Calculated properties

Q: What does binary-encounter-Bethe (BEB) theory on G0W0 levels//ωB97X-D3(BJ) give for gaseous BCl(NMe2)2 (name: chlorobis(dimethylamino)borane) (remark: not checked against measurements)?
A: The total electron-impact ionization cross section at 10 eV is 0.280 Å², the total electron-impact ionization cross section at 12 eV is 0.983 Å², the total electron-impact ionization cross section at 15 eV is 3.04 Å², the total electron-impact ionization cross section at 20 eV is 7.96 Å², the total electron-impact ionization cross section at 30 eV is 15.2 Å² and the total electron-impact ionization cross section at 50 eV is 21.1 Å².

Q: What does binary-encounter-Bethe (BEB) theory on G0W0 levels//ωB97X-D3(BJ) give for gaseous MoHF (name: fluorohydridomolybdenum) (remark: not checked against measurements)?
A: The total electron-impact ionization cross section at 10 eV is 0.223 Å², the total electron-impact ionization cross section at 12 eV is 0.812 Å², the total electron-impact ionization cross section at 15 eV is 1.87 Å², the total electron-impact ionization cross section at 20 eV is 3.59 Å², the total electron-impact ionization cross section at 30 eV is 5.64 Å² and the total electron-impact ionization cross section at 50 eV is 7.17 Å².

Task: estimate the binary-encounter-Bethe (BEB) theory on Hartree-Fock orbitals with an ωB97M-V threshold result for gaseous BMe2(tBu) (name: (tert-butyl)dimethylborane) (remark: not checked against measurements).
Answer: total electron-impact ionization cross section at 10 eV 0.0369 Å², total electron-impact ionization cross section at 12 eV 0.346 Å², total electron-impact ionization cross section at 15 eV 1.63 Å², total electron-impact ionization cross section at 20 eV 5.85 Å², total electron-impact ionization cross section at 30 eV 12.1 Å² and total electron-impact ionization cross section at 50 eV 17.3 Å²

Q: What does binary-encounter-Bethe (BEB) theory on G0W0 levels//ωB97X-D3(BJ) give for gaseous GaBr2 (name: gallium dibromide) (remark: not checked against measurements)?
A: The total electron-impact ionization cross section at 10 eV is 0.112 Å², the total electron-impact ionization cross section at 12 eV is 0.771 Å², the total electron-impact ionization cross section at 15 eV is 2.90 Å², the total electron-impact ionization cross section at 20 eV is 5.93 Å², the total electron-impact ionization cross section at 30 eV is 9.31 Å² and the total electron-impact ionization cross section at 50 eV is 11.5 Å².

Task: estimate the binary-encounter-Bethe (BEB) theory on G0W0 levels//ωB97X-D3(BJ) result for gaseous Pd(OAc)2 (name: bis(acetato)palladium) (remark: not checked against measurements).
Answer: total electron-impact ionization cross section at 10 eV 0.0244 Å², total electron-impact ionization cross section at 12 eV 0.595 Å², total electron-impact ionization cross section at 15 eV 2.38 Å², total electron-impact ionization cross section at 20 eV 6.62 Å², total electron-impact ionization cross section at 30 eV 13.3 Å² and total electron-impact ionization cross section at 50 eV 19.4 Å²

Task: estimate the binary-encounter-Bethe (BEB) theory on G0W0 levels//ωB97X-D3(BJ) result for gaseous ZnMe(StBu) (name: (tert-butanethiolato)(methyl)zinc) (remark: not checked against measurements).
Answer: total electron-impact ionization cross section at 10 eV 0.389 Å², total electron-impact ionization cross section at 12 eV 1.34 Å², total electron-impact ionization cross section at 15 eV 3.75 Å², total electron-impact ionization cross section at 20 eV 8.66 Å², total electron-impact ionization cross section at 30 eV 15.6 Å² and total electron-impact ionization cross section at 50 eV 21.0 Å²

Q: What does binary-encounter-Bethe (BEB) theory on G0W0 levels//ωB97X-D3(BJ) give for gaseous MoHCl2 (name: dichlorohydridomolybdenum) (remark: not checked against measurements)?
A: The total electron-impact ionization cross section at 10 eV is 0.0891 Å², the total electron-impact ionization cross section at 12 eV is 0.459 Å², the total electron-impact ionization cross section at 15 eV is 2.36 Å², the total electron-impact ionization cross section at 20 eV is 5.60 Å², the total electron-impact ionization cross section at 30 eV is 9.52 Å² and the total electron-impact ionization cross section at 50 eV is 12.3 Å².

Q: What does binary-encounter-Bethe (BEB) theory on Hartree-Fock orbitals with an ωB97M-V threshold give for gaseous AsS2 (name: arsenic disulfide) (remark: not checked against measurements; its ionization threshold is unsure)?
A: The total electron-impact ionization cross section at 10 eV is 0.119 Å² and the total electron-impact ionization cross section at 12 eV is 0.937 Å².

Q: What does binary-encounter-Bethe (BEB) theory on G0W0 levels//ωB97X-D3(BJ) give for gaseous HfCp2(OH)2 (name: bis(cyclopentadienyl)dihydroxohafnium) (remark: not checked against measurements)?
A: The total electron-impact ionization cross section at 10 eV is 0.722 Å², the total electron-impact ionization cross section at 12 eV is 2.34 Å², the total electron-impact ionization cross section at 15 eV is 5.87 Å², the total electron-impact ionization cross section at 20 eV is 12.8 Å², the total electron-impact ionization cross section at 30 eV is 22.7 Å² and the total electron-impact ionization cross section at 50 eV is 30.9 Å².

Q: What does binary-encounter-Bethe (BEB) theory on G0W0 levels//ωB97X-D3(BJ) give for gaseous Hdmpd (name: 2,4-dimethyl-1,3-pentadiene) (remark: not checked against measurements)?
A: The total electron-impact ionization cross section at 10 eV is 0.270 Å², the total electron-impact ionization cross section at 12 eV is 0.931 Å², the total electron-impact ionization cross section at 15 eV is 2.69 Å², the total electron-impact ionization cross section at 20 eV is 7.03 Å², the total electron-impact ionization cross section at 30 eV is 13.3 Å² and the total electron-impact ionization cross section at 50 eV is 18.3 Å².

Q: What does binary-encounter-Bethe (BEB) theory on G0W0 levels//ωB97X-D3(BJ) give for gaseous ReO2Br (name: bromodioxorhenium) (remark: not checked against measurements)?
A: The total electron-impact ionization cross section at 10 eV is 0.0544 Å², the total electron-impact ionization cross section at 12 eV is 0.310 Å², the total electron-impact ionization cross section at 15 eV is 1.48 Å², the total electron-impact ionization cross section at 20 eV is 4.13 Å², the total electron-impact ionization cross section at 30 eV is 7.65 Å² and the total electron-impact ionization cross section at 50 eV is 10.6 Å².

Task: estimate the binary-encounter-Bethe (BEB) theory on G0W0 levels//ωB97X-D3(BJ) result for gaseous RhCl(CO)3 (name: tricarbonylchlororhodium) (remark: not checked against measurements).
Answer: total electron-impact ionization cross section at 10 eV 0.149 Å², total electron-impact ionization cross section at 12 eV 1.09 Å², total electron-impact ionization cross section at 15 eV 3.01 Å², total electron-impact ionization cross section at 20 eV 6.27 Å², total electron-impact ionization cross section at 30 eV 11.8 Å² and total electron-impact ionization cross section at 50 eV 16.7 Å²

Task: estimate the binary-encounter-Bethe (BEB) theory on G0W0 levels//ωB97X-D3(BJ) result for gaseous Hf(OMe)4(thf) (name: tetramethoxo(tetrahydrofuran)hafnium) (remark: not checked against measurements).
Answer: total electron-impact ionization cross section at 10 eV 0.128 Å², total electron-impact ionization cross section at 12 eV 1.58 Å², total electron-impact ionization cross section at 15 eV 4.85 Å², total electron-impact ionization cross section at 20 eV 12.8 Å², total electron-impact ionization cross section at 30 eV 24.6 Å² and total electron-impact ionization cross section at 50 eV 34.8 Å²

Task: estimate the binary-encounter-Bethe (BEB) theory on G0W0 levels//ωB97X-D3(BJ) result for gaseous TiCl2(NMe2) (name: dichloro(dimethylamido)titanium) (remark: not checked against measurements).
Answer: total electron-impact ionization cross section at 10 eV 0.137 Å², total electron-impact ionization cross section at 12 eV 0.620 Å², total electron-impact ionization cross section at 15 eV 2.97 Å², total electron-impact ionization cross section at 20 eV 7.30 Å², total electron-impact ionization cross section at 30 eV 13.2 Å² and total electron-impact ionization cross section at 50 eV 17.9 Å²

Q: What does binary-encounter-Bethe (BEB) theory on G0W0 levels//ωB97X-D3(BJ) give for gaseous ReBr5 (name: rhenium pentabromide) (remark: not checked against measurements)?
A: The total electron-impact ionization cross section at 10 eV is 0.157 Å², the total electron-impact ionization cross section at 12 eV is 1.98 Å², the total electron-impact ionization cross section at 15 eV is 6.51 Å², the total electron-impact ionization cross section at 20 eV is 13.5 Å², the total electron-impact ionization cross section at 30 eV is 21.7 Å² and the total electron-impact ionization cross section at 50 eV is 26.9 Å².

Task: estimate the binary-encounter-Bethe (BEB) theory on G0W0 levels//ωB97X-D3(BJ) result for gaseous GeClI3 (name: chlorotriiodogermane) (remark: not checked against measurements).
Answer: total electron-impact ionization cross section at 10 eV 0.0220 Å², total electron-impact ionization cross section at 12 eV 2.00 Å², total electron-impact ionization cross section at 15 eV 6.27 Å², total electron-impact ionization cross section at 20 eV 12.2 Å², total electron-impact ionization cross section at 30 eV 19.0 Å² and total electron-impact ionization cross section at 50 eV 22.8 Å²

Task: estimate the binary-encounter-Bethe (BEB) theory on G0W0 levels//ωB97X-D3(BJ) result for gaseous Si(iBu)Cl2 (name: dichloro(isobutyl)silicon) (remark: not checked against measurements).
Answer: total electron-impact ionization cross section at 10 eV 0.188 Å², total electron-impact ionization cross section at 12 eV 0.532 Å², total electron-impact ionization cross section at 15 eV 2.90 Å², total electron-impact ionization cross section at 20 eV 8.07 Å², total electron-impact ionization cross section at 30 eV 15.3 Å² and total electron-impact ionization cross section at 50 eV 20.7 Å²

Task: estimate the binary-encounter-Bethe (BEB) theory on G0W0 levels//ωB97X-D3(BJ) result for gaseous Me2SO (name: dimethyl sulfoxide) (remark: not checked against measurements).
Answer: total electron-impact ionization cross section at 10 eV 0.101 Å², total electron-impact ionization cross section at 12 eV 0.494 Å², total electron-impact ionization cross section at 15 eV 1.32 Å², total electron-impact ionization cross section at 20 eV 3.68 Å², total electron-impact ionization cross section at 30 eV 7.35 Å² and total electron-impact ionization cross section at 50 eV 10.5 Å²

Q: What does binary-encounter-Bethe (BEB) theory on Hartree-Fock orbitals with an ωB97M-V threshold give for gaseous BMe3(PMe3) (name: trimethyl(trimethylphosphine)boron) (remark: not checked against measurements)?
A: The total electron-impact ionization cross section at 10 eV is 0.190 Å², the total electron-impact ionization cross section at 12 eV is 0.932 Å², the total electron-impact ionization cross section at 15 eV is 2.86 Å², the total electron-impact ionization cross section at 20 eV is 8.13 Å², the total electron-impact ionization cross section at 30 eV is 15.9 Å² and the total electron-impact ionization cross section at 50 eV is 22.1 Å².

Task: estimate the binary-encounter-Bethe (BEB) theory on Hartree-Fock orbitals with an ωB97M-V threshold result for gaseous Ph (name: phenyl radical) (remark: not checked against measurements).
Answer: total electron-impact ionization cross section at 10 eV 0.112 Å²

Q: What does binary-encounter-Bethe (BEB) theory on G0W0 levels//ωB97X-D3(BJ) give for gaseous Cr(OH)2 (name: dihydroxochromium) (remark: not checked against measurements)?
A: The total electron-impact ionization cross section at 10 eV is 0.0767 Å², the total electron-impact ionization cross section at 12 eV is 0.382 Å², the total electron-impact ionization cross section at 15 eV is 1.39 Å², the total electron-impact ionization cross section at 20 eV is 3.06 Å², the total electron-impact ionization cross section at 30 eV is 5.35 Å² and the total electron-impact ionization cross section at 50 eV is 7.49 Å².

Task: estimate the binary-encounter-Bethe (BEB) theory on G0W0 levels//ωB97X-D3(BJ) result for gaseous IrCl(CO) (name: carbonylchloroiridium) (remark: not checked against measurements).
Answer: total electron-impact ionization cross section at 10 eV 0.0268 Å², total electron-impact ionization cross section at 12 eV 0.661 Å², total electron-impact ionization cross section at 15 eV 2.47 Å², total electron-impact ionization cross section at 20 eV 5.25 Å², total electron-impact ionization cross section at 30 eV 9.13 Å² and total electron-impact ionization cross section at 50 eV 12.2 Å²

Q: What does binary-encounter-Bethe (BEB) theory on G0W0 levels//ωB97X-D3(BJ) give for gaseous InO(OH) (name: hydroxooxoindium) (remark: not checked against measurements)?
A: The total electron-impact ionization cross section at 10 eV is 0.0626 Å², the total electron-impact ionization cross section at 12 eV is 0.510 Å², the total electron-impact ionization cross section at 15 eV is 1.47 Å², the total electron-impact ionization cross section at 20 eV is 3.02 Å², the total electron-impact ionization cross section at 30 eV is 5.19 Å² and the total electron-impact ionization cross section at 50 eV is 7.47 Å².

Q: What does binary-encounter-Bethe (BEB) theory on G0W0 levels//ωB97X-D3(BJ) give for gaseous AlMe3(NH3) (name: amminetrimethylaluminium) (remark: not checked against measurements)?
A: The total electron-impact ionization cross section at 10 eV is 0.241 Å², the total electron-impact ionization cross section at 12 eV is 1.01 Å², the total electron-impact ionization cross section at 15 eV is 3.17 Å², the total electron-impact ionization cross section at 20 eV is 7.14 Å², the total electron-impact ionization cross section at 30 eV is 12.6 Å² and the total electron-impact ionization cross section at 50 eV is 16.6 Å².

Task: estimate the binary-encounter-Bethe (BEB) theory on Hartree-Fock orbitals with an ωB97M-V threshold result for gaseous iPrCp (name: isopropylcyclopentadienyl radical) (remark: not checked against measurements; its ionization threshold is unsure).
Answer: total electron-impact ionization cross section at 10 eV 0.607 Å² and total electron-impact ionization cross section at 12 eV 1.24 Å²

Q: What does binary-encounter-Bethe (BEB) theory on G0W0 levels//ωB97X-D3(BJ) give for gaseous CBr3 (name: tribromomethyl radical) (remark: not checked against measurements)?
A: The total electron-impact ionization cross section at 10 eV is 0.166 Å², the total electron-impact ionization cross section at 12 eV is 0.843 Å², the total electron-impact ionization cross section at 15 eV is 3.11 Å², the total electron-impact ionization cross section at 20 eV is 6.78 Å², the total electron-impact ionization cross section at 30 eV is 11.3 Å² and the total electron-impact ionization cross section at 50 eV is 14.3 Å².

Task: estimate the binary-encounter-Bethe (BEB) theory on G0W0 levels//ωB97X-D3(BJ) result for gaseous SnCl2(OMe) (name: dichloro(methoxo)tin) (remark: not checked against measurements).
Answer: total electron-impact ionization cross section at 10 eV 0.0393 Å², total electron-impact ionization cross section at 12 eV 0.338 Å², total electron-impact ionization cross section at 15 eV 2.28 Å², total electron-impact ionization cross section at 20 eV 5.95 Å², total electron-impact ionization cross section at 30 eV 10.9 Å² and total electron-impact ionization cross section at 50 eV 14.7 Å²

Task: estimate the binary-encounter-Bethe (BEB) theory on G0W0 levels//ωB97X-D3(BJ) result for gaseous BCl2(NC4H8) (name: dichloro(pyrrolidino)borane) (remark: not checked against measurements).
Answer: total electron-impact ionization cross section at 10 eV 0.0454 Å², total electron-impact ionization cross section at 12 eV 0.443 Å², total electron-impact ionization cross section at 15 eV 2.63 Å², total electron-impact ionization cross section at 20 eV 7.44 Å², total electron-impact ionization cross section at 30 eV 14.5 Å² and total electron-impact ionization cross section at 50 eV 20.2 Å²

Task: estimate the binary-encounter-Bethe (BEB) theory on G0W0 levels//ωB97X-D3(BJ) result for gaseous TeI (name: tellurium monoiodide) (remark: not checked against measurements).
Answer: total electron-impact ionization cross section at 10 eV 0.690 Å², total electron-impact ionization cross section at 12 eV 2.02 Å², total electron-impact ionization cross section at 15 eV 4.44 Å², total electron-impact ionization cross section at 20 eV 7.27 Å², total electron-impact ionization cross section at 30 eV 10.3 Å² and total electron-impact ionization cross section at 50 eV 11.5 Å²

Task: estimate the binary-encounter-Bethe (BEB) theory on G0W0 levels//ωB97X-D3(BJ) result for gaseous Sc(OEt)3 (name: triethoxoscandium) (remark: not checked against measurements).
Answer: total electron-impact ionization cross section at 10 eV 0.0492 Å², total electron-impact ionization cross section at 12 eV 1.12 Å², total electron-impact ionization cross section at 15 eV 3.67 Å², total electron-impact ionization cross section at 20 eV 9.56 Å², total electron-impact ionization cross section at 30 eV 18.2 Å² and total electron-impact ionization cross section at 50 eV 25.5 Å²

Task: estimate the binary-encounter-Bethe (BEB) theory on Hartree-Fock orbitals with an ωB97M-V threshold result for gaseous V(O)H2 (name: dihydridooxovanadium) (remark: not checked against measurements; its ionization threshold is unsure).
Answer: total electron-impact ionization cross section at 10 eV 0.0123 Å², total electron-impact ionization cross section at 12 eV 0.109 Å², total electron-impact ionization cross section at 15 eV 0.801 Å² and total electron-impact ionization cross section at 20 eV 2.21 Å²

Q: What does binary-encounter-Bethe (BEB) theory on G0W0 levels//ωB97X-D3(BJ) give for gaseous Pd(acac)2 (name: bis(acetylacetonato)palladium) (remark: not checked against measurements)?
A: The total electron-impact ionization cross section at 10 eV is 0.704 Å², the total electron-impact ionization cross section at 12 eV is 2.35 Å², the total electron-impact ionization cross section at 15 eV is 5.83 Å², the total electron-impact ionization cross section at 20 eV is 13.9 Å², the total electron-impact ionization cross section at 30 eV is 25.7 Å² and the total electron-impact ionization cross section at 50 eV is 36.0 Å².